Calculated properties

## α-quartz SiO₂ (P3₂21), substitutional Zr on the Si site neighboring a native O interstitial, total magnetization (μB): 1 for q = -1, 0 for q = -2, metastable minimum for q = -2
DFT-r2SCAN results
remark: such values missed their lab check
ΔE_rel at q = -1, initial geometry q = -2: 1.86 eV
ΔE_rel at q = -2, initial geometry q = -1: 2.20 eV

## 4H-SiC (P6₃mc), substitutional Ge on the Si site neighboring substitutional Mg on the Si site, hk configuration on Si sites, total magnetic moment 3 μ_B for q = +1 and 2 μ_B for q = 0
DFT-HSE06 results
remark: the pair isn't bound at some charges; such values missed their lab check
ΔE_rel at q = +1, initial geometry q = 0: 0.29 eV
Huang–Rhys factor on the q = +1 potential energy surface, starting from the q = 0 structure: 4.5
effective vibrational quantum ħΩ at charge +1 along the generalized coordinate Q between charge states +1 and 0: 54 meV
ΔE_rel at q = 0, initial geometry q = +1: 0.31 eV
Huang–Rhys factor on the q = 0 potential energy surface, starting from the q = +1 structure: 4.5
effective vibrational quantum ħΩ at charge 0 along the generalized coordinate Q between charge states +1 and 0: 59 meV

## rutile GeO₂ (P4₂/mnm), substitutional N on the O site, total magnetization (μB): 0 for q = +5, 1 for q = +4, metastable minimum for q = +4
DFT-HSE06 results
remark: it has rearranged away from the named sites; the same atoms are lower as another defect; an unsure charge correction; such values missed their lab check
ΔE_rel at q = +5, initial geometry q = +4: 1.41 eV
Huang–Rhys factor on the q = +5 potential energy surface, starting from the q = +4 structure: 32
effective vibrational quantum ħΩ at charge +5 along the generalized coordinate Q between charge states +5 and +4: 39 meV
effective vibrational quantum ħΩ at charge +4 along the generalized coordinate Q between charge states +5 and +4: 39 meV
PL FWHM (0 K, hole capture, initial charge +4): 0.64 eV

## zinc telluride ZnTe (F4̄3m), substitutional Ni on the Zn site, spin magnetic moments of 2 and 1 μB in charge states 0 and -1, respectively
DD-r²SCAN results
remark: such values missed their lab check
ΔE_rel at q = 0, initial geometry q = -1: 0.17 eV
Huang–Rhys factor on the q = 0 potential energy surface, starting from the q = -1 structure: 13
effective vibrational quantum ħΩ at charge 0 along the generalized coordinate Q between charge states 0 and -1: 12 meV
ΔE_rel at q = -1, initial geometry q = 0: 0.16 eV
Huang–Rhys factor on the q = -1 potential energy surface, starting from the q = 0 structure: 12
effective vibrational quantum ħΩ at charge -1 along the generalized coordinate Q between charge states 0 and -1: 12 meV

## zinc-blende Si₀.₅Ge₀.₅, substitutional Au on the Si site, ordered alloy, total magnetic moment 1 μB for q = 0 and 0 μB for q = -1
DFT-r2SCAN results
remark: the spin is unsure; such values missed their lab check
ΔE_rel at q = 0, initial geometry q = -1: 0.05 eV
Huang–Rhys factor on the q = 0 potential energy surface, starting from the q = -1 structure: 4.4
effective vibrational quantum ħΩ at charge 0 along the generalized coordinate Q between charge states 0 and -1: 11 meV
ΔE_rel at q = -1, initial geometry q = 0: 0.07 eV
Huang–Rhys factor on the q = -1 potential energy surface, starting from the q = 0 structure: 4.9
effective vibrational quantum ħΩ at charge -1 along the generalized coordinate Q between charge states 0 and -1: 14 meV

## β-Ga₂O₃, substitutional K on the Ga site, Ga site with 6 O ligands, mean bond length 2.00 Å, net spin moment 0 μB when the charge is 0 and 1 μB when it is -1
HISS results
remark: a lower electronic state was found; one charge is never the lowest (negative U); such values missed their lab check
ΔE_rel at q = 0, initial geometry q = -1: 3.56 eV

## rhombohedral perovskite LaAlO₃, substitutional Mg on the Al site, spin magnetic moments of 1 and 0 μB in charge states 0 and -1, respectively
DFT-HSE06 results
remark: from an extrapolated curve; such values missed their lab check
ΔE_rel at q = 0, initial geometry q = -1: 0.82 eV
Huang–Rhys factor on the q = 0 potential energy surface, starting from the q = -1 structure: 23

## 2H-AlN, substitutional C on the N site neighboring a vacant Al site, spin magnetic moments of 1 and 0 μB in charge states -1 and -2, respectively
DD-r²SCAN results
remark: one charge is never the lowest (negative U); a lower electronic state was found; such values missed their lab check
ΔE_rel at q = -1, initial geometry q = -2: 0.73 eV
Huang–Rhys factor on the q = -1 potential energy surface, starting from the q = -2 structure: 11
effective vibrational quantum ħΩ at charge -1 along the generalized coordinate Q between charge states -1 and -2: 58 meV
ΔE_rel at q = -2, initial geometry q = -1: 0.78 eV
Huang–Rhys factor on the q = -2 potential energy surface, starting from the q = -1 structure: 11
effective vibrational quantum ħΩ at charge -2 along the generalized coordinate Q between charge states -1 and -2: 61 meV